| Crystal | Space group | System | Functional | Remark | Result |
|---|---|---|---|---|---|
| hydroxylated hexagonal La₂O₃(0001) (10.0 OH nm⁻²) | - | reaction O-AlMeCl* + H2O → O-AlCl(OH)* + CH4 (co-reactant's ligand exchange; following O-H* + AlMe2Cl → O-AlMeCl* + CH4; the grafted Al is bonded to one O and one OH of the surface), periodic surface cell, 1.20 nm² | r²SCAN+rVV10 | - | zero-point energy correction to the adsorption energy before reaction 0.08 eV; ΔZPE of reaction (separated reactants → separated products) 0.05 eV |
| the reaction SiH4* → SiH3* + H* on Ir(211) precovered with 1.6 acac per nm² | - | 1.82 nm² cell, acac: acetylacetonate | RPBE//rev-vdW-DF2 | a bond is so stretched that an adsorbate may be little more than its pieces; the layer rearranges into a higher form than its reference, and a lower one may exist; an adsorbed state may be short-lived; the layer has a lower arrangement that the search missed; counts from the reactant's rearranged layer; the search may have missed a lower arrangement of the layer; the saddle is mainly another motion than the bond's breaking; further bonds break past the saddle | E_TS − E(separately adsorbed products) 3.63 eV |
| C | Fd-3m | Al on C's site next to interstitial C, charge 0, spin 1/2, about C1 symmetry | r²SCAN on HSE06 geometries | - | total spin-up minus spin-down population of the Al atoms 0.00 electrons; total spin-up minus spin-down population of the C atoms 1.00 electrons |
| near-interface V_O–F complex for SiO₂ on Si₀.₇₅Ge₀.₂₅(001) pseudomorphically strained to Si | - | at a depth of 5.6 Å in amorphous SiO₂ from interface 1 | r²SCAN | one site in one model; the same calculation in HSE06 missed its lab check | thermodynamic charge-state transition energy (+1/0) from the valence band top of Si₀.₇₅Ge₀.₂₅ 0.48 eV |
| single Ti adatom on bare CoSi2(111), ending in a Si-Co-Si trilayer | - | - | rev-vdW-DF2 | the same calculation in r2SCAN+rVV10 missed its lab check on metal adatoms | E_ads (vs. isolated atom, negative = bound) -6.531 eV |
| a single Co adatom on Ta(110) under 1.5% of biaxial tension | - | - | r²SCAN+rVV10 | not checked against measurements; functionals disagree on its spin | adatom migration barrier for hopping in the most favourable direction 0.503 eV |
| reaction Ni(iPr-amd)2* → Ni(iPr-amd)* + iPr-amd* on Ni/Si-terminated NiSi(111) precovered with 1.3 N(CH3)2 per nm² | - | 1.54 nm² cell, iPr-amd: N,N'-diisopropylacetamidinate | optB88-vdW//rev-vdW-DF2 | the same calculation in rev-vdW-DF2 missed its lab check on clean surfaces' barriers; the surface itself rearranges; the layer rearranges into a higher form than its reference, and a lower one may exist; the clean surface was searched harder than the layer; DFT didn't follow the whole path; the clean surface's value is doubtful | ΔΔE_TS (covered − clean, each vs. gas phase) 0.39 eV |
| one Ta atom adsorbed on the Cu(100) slab with an applied equibiaxial tensile strain of 1.5% | - | - | r²SCAN+rVV10 | this method missed its lab check on metal adatoms; functionals disagree on its spin | E_ads (vs. isolated atom, negative = bound) -4.633 eV |
| hydroxylated α-Al2O3(0001), with 15.3 bridging OH per nm² | - | band of the bend of CH bonded to two C and Ru (mixed with the C-C stretch of CH2 bonded to two C; the 7th highest in wavenumber of 7 such; 3 modes per cell) at the reacting site after the step Ru(chd)(CO)3 → Ru(chd)(CO)2* + CO (chd = 1,3-cyclohexadiene), 1.4 nm² cell | rev-vdW-DF2 | such values missed their lab check in r2SCAN+rVV10; the product may have lower forms | harmonic vibrational frequency (intensity-weighted average) 840 cm^-1 |
| c-In₂O₃ | - | substitutional C on the O site, total magnetization (μB): 0 for q = +6, 1 for q = +5 | DD-r²SCAN | it has rearranged away from the named sites; one charge is never the lowest (negative U); an unsure charge correction; the host also self-traps holes; such barriers missed their lab check, and real ones can be far lower | classical hole capture barrier at charge +5 from the configuration coordinate diagram 0.29 eV |
| amorphous Ga-Zn oxide (Ga:Zn = 1:1) | - | Zn atom (bonded to 3 O; to 4 O without the defect; 2.38 Å from the defect) at an O vacancy (charge +2; the missing O was bonded to 1 Ga and 2 Zn; nearest metals Ga at 2.3 Å, Zn at 2.4 Å, Zn at 2.9 Å, Ga at 2.9 Å and Ga at 3.1 Å) | r²SCAN | such values missed their lab check; a learned potential made the glass | ⁶⁷Zn NQCC (C_Q) 55.3 MHz; η (EFG) 0.31 |
| heteroepitaxial Si₀.₅Ge₀.₅ on Si(001) constrained to the substrate's in-plane lattice constant | - | Si atom (bonded to 2 Si at 2.36 to 2.48 Å and 1 Ge at 2.39 Å; 2.1 Å from the defect's centre; 6.3 Å into the Si0.5Ge0.5 from the interface) at a Si vacancy (charge 0; 7.7 Å into the Si0.5Ge0.5 from the interface) in a stack | HSE06 ΔSCF | atoms' shifts narrowly missed their lab check; one small model of the interface; the frozen core made Si's shifts 12% too large in test molecules | shift in the silicon 2p core-electron binding energy from its mean inside the pristine Si₀.₅Ge₀.₅ 0.11 eV |
| monoclinic HfO₂ | - | Fe interstitial, total magnetization (μB): 2 for q = 0, 1 for q = -1 | DD-r²SCAN + one-dimensional multiphonon theory with HSE06 coupling | a lower electronic state was found; such values missed their lab check badly, and real capture can be far faster | electron capture cross-section σ_n at 300 K via direct multiphonon emission, defect charge q = 0 before capture 4.2e-16 cm² |
| α-cristobalite SiO2(101) with 4.9 single silanols per nm² | - | reaction O-H* + Ti(C5Me5)(OMe)3 → O-Ti(OMe)3* + C5Me5H (first ligand exchange), 1.63 nm² cell | HSE06-D3(BJ)//r²SCAN+rVV10 | r2SCAN+rVV10 missed its lab check on barriers | activation energy E_a measured from the adsorbed state 1.42 eV; transition-state energy relative to the separated reactants 0.03 eV; E(TS) − E(adsorbed products) 0.85 eV |
| Ru | P6₃/mmc, hexagonal | randomly distributed Sb_Ru substitutional defects, 12.0 defects per 100 lattice sites | GGA-PBEsol | - | r.m.s. atomic displacement √⟨u²⟩ relative to the lattice sites 0.11 Å; max. principal strain vs. ideal crystal of equal volume, any cell, ±2 % points 0.9 % |
| bare Cu₂O(111) surface | - | C atom (in C8H21N2Si; bonded to 3 H and C, and to Cu of the surface) of reacted SiH2(NHtBu)2 (split into C8H21N2Si (on Cu and O) and OH (with O from the slab, with no bond to the surface)), surface concentration Γ = 0.81 nm⁻² | r²SCAN ΔSCF on r²SCAN+rVV10 geometries | not checked against measurements; another termination may be more stable; the surface is metastable, as it has a lower form; includes a rearrangement of the slab; other products may be lower | core-level C 1s binding-energy shift (relative to C bonded to 3 H and C in gaseous SiH2(NHtBu)2) -0.10 eV; initial-state part of the C 1s shift (relative to C bonded to 3 H and C in gaseous SiH2(NHtBu)2) 2.09 eV; final-state (screening) part of the C 1s shift (relative to C bonded to 3 H and C in gaseous SiH2(NHtBu)2) -2.19 eV |